r2SCAN + T-matrix and Boltzmann transport gives fluorine incorporated on the carbon sublattice in 4H-silicon carbide (4H polytype, hexagonal (h) C site, neutral, 1 unpaired electron, F relaxed off the site, 1e20 defects/cm³) (remark: this method missed its lab check; leaves out scattering by the defect's spin or reorientation; may not be converged in the phonon mesh; rough, as a distortion around the defect is nearly unstable) a lattice thermal conductivity perpendicular to the c axis at 300 K of 157 W m⁻¹ K⁻¹ and a κ<sub>ph</sub>(300 K) along c of 142 W m⁻¹ K⁻¹.